Computed values

| Formula | Case | Functional | Remark | Result |
|---|---|---|---|---|
| the fcc Cu(111) / 12 F atoms per nm² / fcc Cu(111) junction | listed from the bottom up, close-packed rows parallel, the two leads aligned | PBEsol + Landauer transport | the same calculation in r2SCAN missed its lab check on sharp joins of pure metals; an idealized interface | specific resistance 5.75 fΩ m²; mean electron reflection probability 86.5 %; Landauer conductance per area 0.1505 ×10¹⁵ S/m² |
| aluminum on the nickel sublattice at the asymmetric Σ75 boundary between (3 -4 0) and (2 -11 10) grains of CsCl-type NiAl misoriented by 52.2° | lowest arrangement found, 3.25 antisite atoms per nm² | r²SCAN + Landauer transport | this method missed its lab check on pure metals' clean boundaries; may not be converged | specific resistance 0.776 fΩ m²; mean electron reflection probability (incident from the (3 -4 0) grain) 44.2 %; mean electron reflection probability (incident from the (2 -11 10) grain) 44.7 %; Landauer conductance per area 0.5724 ×10¹⁵ S/m² |
| hcp Ru(0001) / D019 Al3Y(0001) junction | listed from the bottom up, matched at 16:3 surface cells, strained by up to 0.4%, each crystal's close-packed rows turned from the last one's by 30° | r²SCAN + Landauer transport | this method missed its lab check on sharp joins of pure metals; an idealized interface | specific resistance 1.71 fΩ m²; mean electron reflection probability (incident from the lower Ru) 79.1 %; mean electron reflection probability (incident from the upper Al3Y) 39.3 %; Landauer conductance per area 0.3453 ×10¹⁵ S/m² |
| Σ57 (227)[1-10] symmetric tilt grain boundary in fcc Rh | - | LAK + Landauer transport | the same calculation in r2SCAN missed its lab check; may include another fault beside the boundary | specific resistance 0.316 fΩ m²; mean electron reflection probability 43.0 %; Landauer conductance per area 1.362 ×10¹⁵ S/m² |
| asymmetric Σ3 [1-10] tilt grain boundary with (771)/(113) boundary planes in fcc Ir | - | PBEsol + spin-orbit coupling + Landauer transport | the same calculation in r2SCAN missed its lab check; may not be converged | specific resistance 0.355 fΩ m²; mean electron reflection probability (incident from the (771) grain) 40.4 %; mean electron reflection probability (incident from the (113) grain) 41.0 %; Landauer conductance per area 1.148 ×10¹⁵ S/m² |
| Σ57 (558)[1-10] symmetric tilt grain boundary in bcc Mo | - | LAK + Landauer transport | the same calculation in r2SCAN missed its lab check | specific resistance 0.731 fΩ m²; mean electron reflection probability 45.8 %; Landauer conductance per area 0.6258 ×10¹⁵ S/m² |
| the asymmetric 48° grain boundary (0 -1 0)/(3 -2 0) in δ-Ni2Si | - | r²SCAN + Landauer transport | this method missed its lab check on pure metals' clean boundaries; may depend on the cell's size; may not be converged | specific resistance 1.68 fΩ m²; mean electron reflection probability (incident from the (0 -1 0) grain) 51.4 %; mean electron reflection probability (incident from the (3 -2 0) grain) 53.4 %; Landauer conductance per area 0.3113 ×10¹⁵ S/m² |
| bcc Mo(110) / D022 Al3Ti(112) junction | listed from the bottom up, matched at 12:3 surface cells, strained by up to 0.8%, close-packed rows parallel | r²SCAN + Landauer transport | this method missed its lab check on sharp joins of pure metals; an idealized interface; it has moments that may be an artifact | specific resistance 1.73 fΩ m²; mean electron reflection probability (incident from the lower Mo) 72.7 %; mean electron reflection probability (incident from the upper Al3Ti) 38.1 %; Landauer conductance per area 0.3200 ×10¹⁵ S/m² |